Calculated properties

Within a learned potential, Reuss's bound at 300 K, on a structure that the potential relaxed and DFT didn't, VBO4 in I41/amd is found to have a Reuss bulk modulus at 300 K from a machine-learning interatomic potential of 263.8 GPa.
manganese hexafluorosilicate in P312, no. 149 was studied in PET-OMat, Reuss's bound at 300 K (on a structure that the potential relaxed and DFT didn't), where its Reuss bulk modulus at 300 K from a machine-learning interatomic potential equals 56 GPa.
Within PET-OMat, Reuss's bound at 300 K (on a structure that the potential relaxed and DFT didn't), SrCu<sub>2</sub>O<sub>3</sub> in Cmmm, no. 65 is found to have a Reuss bulk modulus at 300 K from a machine-learning interatomic potential of 82 GPa.
neodymium pyrosilicate in C2/m, no. 12 was studied in PET-OMat, Reuss's bound at 300 K (on a structure that the potential relaxed and DFT didn't), where its Reuss bulk modulus at 300 K from a machine-learning interatomic potential equals 118 GPa.
ScAl(BO<sub>3</sub>)<sub>2</sub> in R-3, no. 148 was studied in PET-OMAD, Reuss's bound at 300 K (on a structure that the potential relaxed and DFT didn't), where its Reuss bulk modulus at 300 K from a machine-learning interatomic potential equals 174 GPa.
Be<sub>2</sub>V<sub>3</sub>F<sub>13</sub> in R-3m, no. 166 was studied in PET-OMat, Reuss's bound at 300 K (on a structure that the potential relaxed and DFT didn't), where its Reuss bulk modulus at 300 K from a machine-learning interatomic potential equals 37 GPa.
Within a learned potential, Reuss's bound at 300 K, on a structure that the potential relaxed and DFT didn't, LaCeTeF4 in P63mc is found to have a Reuss bulk modulus at 300 K from a machine-learning interatomic potential of 94.5 GPa.
Within a learned potential, Reuss's bound at 300 K, on a structure that the potential relaxed and DFT didn't, NaFe<sub>2</sub>F<sub>6</sub> in P312, no. 149 is found to have a Reuss bulk modulus at 300 K from a machine-learning interatomic potential of 34.1 GPa.
Sr<sub>2</sub>Cr(BO<sub>3</sub>)<sub>2</sub> in C2/m, no. 12 was studied in a learned potential, Reuss's bound at 300 K, on a structure that the potential relaxed and DFT didn't, where its Reuss bulk modulus at 300 K from a machine-learning interatomic potential equals 78.6 GPa.
Lu<sub>2</sub>HfO<sub>5</sub> in Cmcm, no. 63 was studied in PET-OMat, Reuss's bound at 300 K, on a structure that the potential relaxed and DFT didn't, where its Reuss bulk modulus at 300 K from a machine-learning interatomic potential equals 149.6 GPa.